Task: estimate the r²SCAN+rVV10 result for La2MoO6 (Ccce).
Answer: density 5.85 g/cm³, energy above competing phases -51 meV/atom and cohesive energy 6.73 eV/atom